First-principles data

isolated slab with 8 metal-atom layers built from bulk P21/c Hf₀.₅Zr₀.₅O₂ in the (011) orientation, alternating planes of hafnium and zirconium, uptake of 2 H₂O per 38 Å² cell on each face; PBEsol on r2SCAN+rVV10 geometries (remark: not checked against measurements); energy relative to the bulk monoclinic (P21/c) phase and free H2O at 0 K: 45.7 meV per cation
freestanding (010)-oriented HfO₂ thin film 6 cation layers thick, cut from the ferroelectric orthorhombic Pca2_1 phase, bulk P along [001], H₂O surface density of 2 per 26 Å² on each of the two faces; HSE06 on r2SCAN+rVV10 geometries (remark: not checked against measurements); energy relative to the bulk monoclinic (P21/c) phase and free H2O at 0 K: 52.9 meV per cation; energy of the crystal that it was cut from relative to the bulk monoclinic (P21/c) phase: 72.4 meV per cation
freestanding (100)-oriented nonpolar Pbcn ZrO₂ thin film with a thickness of 6 cation layers, hkl in the 5.0 × 5.6 × 5.2 Å cell setting, 1 H₂O/29 Å² adsorbed on each face; HSE06 on r2SCAN+rVV10 geometries (remark: not checked against measurements; the Pbcn crystal isn't quite a minimum); energy relative to the bulk monoclinic (P21/c) phase and free H2O at 0 K: 380.2 meV per cation